DFT results

DFT (r2SCAN) run on SrSc₄Zn₅ (space group P4/mmm, tetragonal) finished: resistivity–mean free path product along the worst axis = 51.5 ×10⁻¹⁶ Ω m²